Q: What does DFT (r2SCAN) give for Ag1 Mn1 Zn1 (space group #129)?
A: The N(EF) is 0.41 per eV per atom.

Q: What does DFT (r2SCAN) give for Ta1 Zr1 (space group #129)?
A: The N(EF) is 1.23 per eV per atom.